First-principles data

| crystal | symmetry | functional | remark | energy of mixing from NaLiNb2Te4 and NaLiTa2Te4 in the P-3m1 structure [meV/atom] |
|---|---|---|---|---|
| NaLiTaNbTe4 | C2/m, #12 | SOGGA | doubtful: it includes the strain energy of another functional's geometry | -0.938 |